First-principles data

## KAl(SeO4)2 (P-3, No. 147)
DFT (r2SCAN) results
calculated band gap: 4.5 eV